Simulation summary

1. AsGa, vacancy-silicon pair (V_Ga–Si_Ga), charge 0, spin 1, about C1 symmetry, nucleus: As with 3 Ga at 2.43 to 2.46 Å, 3.66 Å from the atom with the most spin: PBEsol on HSE06 geometries (remark: the ground state is unsure; rough, as it's sensitive to the k-mesh; the isotropic part lacks core polarization; in a test radical the isotropic part was over 25% off the all-electron value) A_iso(⁷⁵As) 54.8 MHz, ⁷⁵As dipolar hyperfine coupling A_dip (A∥ = A_iso + 2A_dip) 6.08 MHz